First-principles data

Formula; Space group; System; Method; Lattice strain perpendicular to the (10-10) planes [%]
KLuS2; R-3m; +3% biaxial strain in the (10-10) plane; DFT (r2SCAN); -1.550